{"compound": "BaSrAuGe2Si", "space_group": "Fmmm", "system": "(001) surface, ending in half a plane of Ba over 2 Ge", "method": "DFT-r2SCAN", "outward displacement of the outermost Ba atoms relative to the slab centre [Å]": 0.03}